Calculated properties

* Pb₆Sn₂Te₅S₃ (No. 8): PBEsol (remark: doubtful: the cell and its end members may not have kept one structure) energy of mixing ΔE_mix (reference states: Pb₃SnS₄ and Pb₃SnTe₄, both in space group R3̄m) 42.81 meV per atom
* Pb₃SnTe₃S (No. 8): PBEsol energy of mixing ΔE_mix (reference states: Pb₃SnS₄ and Pb₃SnTe₄, both in space group R3̄m) 22.48 meV per atom